Simulation summary

compound  space group  system  method  remark  theoretical band gap [eV]  experiment
Al₂Sc₆NO  Fm3̄m  -  TM  -  0.0  -
In₃Rh₄Pd₂Gd₃  Imm2  -  hybrid DFT (HSE06)  -  0.0  -
herzenbergite (SnS)  -  +2% biaxial strain parallel to (100)  hybrid DFT (HSE06)  doubtful: the result may owe much to the strain of another method's geometry  1.6  unstrained SnS (Pnma): band gap 1.1 eV
ordered In₀.₂₅Ga₀.₇₅P  Pmm2  -  hybrid DFT (HSE06)  -  2.2  -
BiAu₅F₈  C2/m  -  HSE12s+SOC  -  1.5  -
Mg₂SrP₂  P3̄m1  [0001] axis strained uniaxially by +1.6%  DFT-PBEsol  -  1.3  -
CaK₂H₃F  Immm  -  DD-r²SCANH  -  6.4  -
ZrSc₂Mg  P4/mmm  -  hybrid DFT (HSE06)  -  0.0  -
Ba2SbAsO7  Imma  -  DFT (r2SCAN)  -  1.5  -
Mo₃Sb  Pm3̄n  -  DFT-PBEsol  -  0.0  -
SnNi  P2₁/m  using the CuSn cell parameters  hybrid DFT (HSE06)  -  0.0  -
Pt₂RbCsFr₂H₄  Amm2  -  hybrid DFT (HSE06)  -  2.0  -
Sr2ZnNAs  P21/m  on the lattice of Ba2ZnNAs  DD-RSH-CAM  -  1.1  -
Cu₃Ta  I4/mmm  using the TaNi₃ cell parameters  DFT-PBEsol  -  0.0  -
Ag₂RbF₃  Immm  -  HISS  -  2.9  -
Al₂ZnO₄ spinel  Fd3̄m  -2.25% strain along [110], no Poisson relaxation  mBEEF  -  5.0  -